[r2SCAN+rVV10 on r2SCAN geometries] hydroxylated monoclinic HfO2(-111), with 2.3 terminal OH and 2.3 bridging OH per nm², recoil ejection of H from the surface, kick along the outward normal to the H atom, which has 1 H-O bond to the surface and is outermost, 1.31 nm² cell at 0 K (remark: not checked against measurements): energy to remove a neutral H atom to infinity without relaxation = 5.07 eV